We ran PBE on AgLiClBr (P3m1) (remark: doubtful: it includes the strain energy of another functional's geometry) and found that its E_form is -1.22 eV/atom. When ordered In0.5Al0.5V2O4 (C2/m) is calculated with PBE+U, the E_form is -2.49 eV/atom. When CdSi2 (R-3m) is calculated with PBEsol, the E_form is 0.27 eV/atom. We ran PBE+D3(BJ) on MoSSe (P-6m2) and found that its E_form is -0.84 eV/atom.